DFT results

BiRhTe (space group P213) / DFT-HSE06 / HSE06 bulk modulus 109 GPa / elastic shear modulus μ at the HSE06 level 65 GPa / HSE06 Young's modulus 163 GPa
KBa2IO6 (space group Fm-3m) / DFT-HSE06 / HSE06 bulk modulus 80 GPa / elastic shear modulus μ at the HSE06 level 32 GPa / HSE06 Young's modulus 84 GPa
ilmenite NaNbO3 / DFT-HSE06 / HSE06 bulk modulus 85 GPa / elastic shear modulus μ at the HSE06 level 42 GPa / HSE06 Young's modulus 108 GPa [measured: NaNbO3 (Pbcm): bulk modulus 157.5 GPa (298 K)]